Computed values

## B2 AuCd
r²SCAN + spin-orbit coupling results
remark: not checked against measurements; the lattice has imaginary phonons at 295 K in one or more functionals
ρ₀λ figure of merit in the constant-mean-free-path approximation: 9.40 ×10⁻¹⁶ Ω m²

## SiO2/Si3N4, N atom (bonded to 4 Si at 1.79 to 2.03 Å; 4.6 Å from the defect's centre; 3.0 Å into the amorphous Si3N4 from the interface) at an O vacancy (charge +2; 0.4 Å into the amorphous Si3N4 from the interface) in a stack
HSE06 ΔSCF results
remark: atoms' shifts narrowly missed their lab check; one small model of the interface
ΔBE (N 1s, same atom, with defect minus without): 1.96 eV

## β-Si3N4 (P63/m), interstitial C, charge +1, spin 1/2, about C1 symmetry
r²SCAN on HSE06 geometries results
N↑ − N↓ summed over all C atoms: 0.68 electrons
N↑ − N↓ summed over all N atoms: 0.21 electrons
N↑ − N↓ summed over all Si atoms: 0.11 electrons

## bare Ru(0001), O atom (in O2Ru; bonded to Ru, and to Ru of the surface) of reacted RuO4 (split into O2Ru (on Ru) and 2 × O (on Ru)), coverage 0.99 per nm²
r²SCAN on r²SCAN+rVV10 geometries results
remark: other products may be lower
ground-state partial charge on O from Bader analysis: -0.80 e
atoms-in-molecules (AIM) charge on O with the core vacancy present and its charge counted: -0.61 e
adsorbate's uptake of Bader electrons in response to core ionisation (overstates the charge transfer): 0.88

## gas-phase fragmentation of W(NO) into atomic tungsten and NO
r²SCAN-D4//ωB97X-D3(BJ) results
remark: not checked against measurements; a ground state's spin is unsure
bond dissociation energy at 0 K: 3.35 eV

## amorphous indium gallium zinc oxide with an atomic ratio of In:Ga:Zn = 2:1:1, 10 O atoms (those within 4 Å of the defect) at interstitial H (charge -1; as H on metal; nearest metals Zn at 1.6 Å, In at 2.0 Å, In at 2.4 Å, Zn at 2.8 Å and Ga at 3.7 Å)
DFT-r2SCAN results
remark: not checked against measurements; a learned potential made the glass; usually not the lowest form at this charge; includes a lasting rearrangement of the glass; without the cell's charged background, about 0.2 eV higher per unit of positive charge
average defect-induced change in the initial-state O 1s binding energy of the same atoms: -0.05 eV

## aqueous cleavage of the Si-Si bond of SiF-Si across the dimer of a nine-atom cage cut from Si(100) and capped with H (a cluster model of silicon) by HF, with 3 extra explicit water molecules and 1 M etchant, via an associative route
ωB97M-V/SMD//B3LYP-D4 results
remark: this method missed its lab check
Gibbs free energy barrier at 25 °C (largest rise from the reactants or any preceding minimum): 66.5 kJ/mol
log₁₀(k_TST/s⁻¹) per bond (25 °C, [etchant] = 1 M): 1.2
log k_2 (Eyring, per bond, k_2 in M⁻¹ s⁻¹, 25 °C, infinite dilution): 1.2

## Sr substituting for Hf at the 180° domain wall on (010) in ferroelectric orthorhombic (Pca2_1) HfO2, sign-flipped tetragonal distortion, zero polar-layer shift, Pbca-like at the wall, q = -2, defect at x = 0, y = 0, z = 0 of the nonpolar parent cell, areal density 1/(53 Å²) on the wall
HSE06 on r²SCAN+rVV10 geometries results
remark: not checked against measurements; uncorrected for its images' field, which can attract the wall
energy of attraction between the defect and the domain wall (negative if they repel): 0.109 eV
absolute energy difference between the two domains: 0.000 eV